{"compound": "orthorhombic ZnIn₂SnN₄", "space_group": "Pmm2", "method": "DFT (PBEsol)", "volume [Å³/atom]": 14}
{"compound": "GaAl3P2Sb2", "space_group": "R3m", "method": "DFT (PBEsol)", "volume [Å³/atom]": 25}
{"compound": "BeCd4S5", "space_group": "I-4m2", "method": "DFT (PBEsol)", "volume [Å³/atom]": 22}
{"compound": "cubic VRuAgZn", "space_group": "F4̄3m", "method": "r2SCAN meta-GGA", "volume [Å³/atom]": 14}